Computed values

Lu2InSi2 in P4/mbm, (310) surface; DFT-r2SCAN; work function 3.69 eV
intermetallic Ta2W3Zn in P4/nmm; DFT-r2SCAN; volume 16.4 Å³/atom
HgCd35Te28Se8 in P-4m2, interstitial Ag; r²SCAN+rVV10; volume that one added Ag atom takes up 28.0 Å³; change of the cell's net moment with one Ag atom added 0.00 μB
BiTa3Sb2O12 in C2/c; DFT-r2SCAN; volume 13.8 Å³/atom
silicon carbide (SiC) in P3; DFT-r2SCAN; density 3.18 g/cm³; energy above competing phases 61 meV/atom; cohesive energy 6.38 eV/atom; vs experiment: SiC (phase not stated): density 3.16 g/cm³, cohesive energy 1180 kJ/mol
GaTaW11Se6S18 in P6_3/mcm; r²SCAN+rVV10; shear modulus 30 GPa; Young's modulus 73 GPa
ruthenium zinc silicide Ru2ZnSi in Fm-3m; DFT-r2SCAN; shear modulus 107 GPa; Young's modulus 281 GPa
intermetallic Hf2ZrAl in I4/mmm; DFT-r2SCAN; mean energy of a set of vacancies 2.28 eV
hafnium tungsten carbide Hf2WC3 in Immm, Cu in dilute solid solution; DFT-r2SCAN; heat of solution of Cu 2.48 eV; heat of solution of Cu at saturation 2.48 eV; change of volume by one atom of Cu 9.6 Å³; excess of the heat at saturation over that from the element 0.00 eV
LiCuZn4Al2O8 in Pm; DFT-r2SCAN; theoretical band gap 0.55 eV
intermetallic Ti7Al13 in Pmmm, (0 0 1) surface plane; DFT-r2SCAN; surface energy 1.70 J/m2
PbSn3O8 in Cmmm; DFT-r2SCAN; density 7.61 g/cm³; energy above competing phases 10 meV/atom; cohesive energy 4.54 eV/atom
KNbB2O6 in Cmc2_1; DFT-r2SCAN; net magnetic moment 0.00 μB/atom
Li2Ga2TiGeO8 in P222_1, H at an interstitial site; r²SCAN, against HSE06's band edges; defect's donor level, below the conduction-band bottom 1.27 eV; defect's deepest level, from the nearer band edge 1.27 eV; formation energy of interstitial H⁺ at the valence-band top, from H2 gas -2.15 eV
titanium tungsten nitride Ti2W3N5 in Amm2, neutral N vacancy defect, μ_N at the N-rich limit; DFT-r2SCAN; formation energy 1.56 eV
body-centered cubic silver; DFT-r2SCAN; formation energy 0.03 eV/atom
zirconium nickel silicide Zr3Ni6Si2 in Im-3m; DFT-r2SCAN; spin polarisation of the current, negative for the minority spin -9 %; lowest plasma frequency of any direction 2.28 eV; highest plasma frequency of any direction 2.28 eV; resistivity times mean free path 19.6 10⁻¹⁶ Ω m²; resistivity times mean free path, along the best axis 19.6 10⁻¹⁶ Ω m²; resistivity times mean free path, along the worst axis 19.6 10⁻¹⁶ Ω m²
magnesium gallium aluminum oxide MgGaAlO4 in Imma; DFT-r2SCAN; net magnetic moment 0.00 μB/atom
Zn3Al2Ge3As8 in I-43m; a learned potential, on slabs that it relaxed and DFT didn't; mean surface energy of the equilibrium shape, from slabs that a learned potential relaxed and DFT didn't 0.88 J/m²; share of the equilibrium shape on its main form of face, from slabs that a learned potential relaxed and DFT didn't 55 %; flatness of the equilibrium shape, from slabs that a learned potential relaxed and DFT didn't 1; elongation of the equilibrium shape, from slabs that a learned potential relaxed and DFT didn't 1; sphericity of the equilibrium shape, from slabs that a learned potential relaxed and DFT didn't 0.96
strontium tetraborate (SrB4O7) in Pmn2_1; DFT-r2SCAN; formation energy -2.82 eV/atom; vs experiment: formation enthalpy -3332.6 kJ/mol (orthorhombic, 298 K)
BiInO2F2 in P2/c; r²SCAN+rVV10; net magnetic moment 0.00 μB/atom
Zr4V4Ge3Si in P4mm; DFT-r2SCAN; mean energy of a set of vacancies 2.93 eV
Ta8CoSiSb4H2 in I422; DFT-r2SCAN; largest atomic moment 1.47 μB; magnetisation 0.00 T; size of the spin polarisation at Fermi level 0.00 %; lead of parallel spins over the best other order -9 meV per magnetic atom
NiCr3Ru4(BO3)8 in P-1; DFT-r2SCAN; density 5.07 g/cm³; energy above competing phases 33 meV/atom; cohesive energy 6.01 eV/atom; states at Fermi level 0.20 per eV per atom
lanthanum cobalt silicide LaCoSi2 in Cmcm; DFT-r2SCAN (remark: the magnetic order is undecided); net magnetic moment 0.00 μB/atom
RbAl4Sb3Te2 in P-4m2; r²SCAN+rVV10; net magnetic moment 0.00 μB/atom
pentacopper silicide (Cu5Si) in P-62m, (21-30) surface plane; DFT-r2SCAN; surface energy 1.46 J/m2
tetragonal BiOI in P4/nmm, (001) surface; r²SCAN+rVV10; surface energy 0.14 J/m2
Ti4N5 in I4/m; a learned potential, on a structure that the potential relaxed and DFT didn't; volume by a learned potential, on a structure that it relaxed and DFT didn't 10.06 Å³ per atom; formation energy by a learned potential, on a structure that it relaxed and DFT didn't -1.518 eV per atom; energy above rivals by a learned potential, on a structure that it relaxed and DFT didn't 87 meV per atom
CsNa2BO3 in Pmmn; DFT-r2SCAN; net magnetic moment 0.00 μB/atom
FeSbO3 in R-3, (0001) surface plane; r²SCAN+U; ionization energy 5.41 eV
Be4PoTe3 in I-42m, (1 0 2) surface plane; r²SCAN+rVV10; surface energy 0.55 J/m2